[transition-state theory on ωB97M-V//r2SCAN+rVV10 with a CCSD(T) cluster correction] Si(001)-(2×1):H surface, apart from the reacting sites, reaction GeH3* → GeH* + H2(g) (elimination from an adsorbed fragment; the group's H leaves with one of its own H atoms) at the two atoms of one dimer (Si-GeH3 and Si-H), surface cell area 2.36 nm² (remark: not checked against measurements; a higher saddle may lie on the way; the surface rearranged as it relaxed): log10 k (k in s⁻¹) at 400 °C = -0.5, log10 k (k in s⁻¹) at 600 °C = 2.6, log10 k (k in s⁻¹) at 800 °C = 4.6, log10 k (k in s⁻¹) at 1000 °C = 6.0
[transition-state theory on rev-vdW-DF2//r2SCAN+rVV10] α-cristobalite SiO₂(101) terminated by 4.9 non-geminal single silanol groups per nm², reaction O-H* + RuCpEt(CO)2 → O-Ru(C5H5)(CO)2* + C2H6 (first ligand exchange), surface cell area 1.63 nm² (remark: r2SCAN+rVV10 missed its lab check on barriers): log10 of the surface reaction rate constant in s⁻¹, starting from the adsorbed state, at 100 °C = -2.1, log10 of the surface reaction rate constant in s⁻¹, starting from the adsorbed state, at 200 °C = 1.1, log10 of the surface reaction rate constant in s⁻¹, starting from the adsorbed state, at 300 °C = 3.1, log10 of the surface reaction rate constant in s⁻¹, starting from the adsorbed state, at 400 °C = 4.5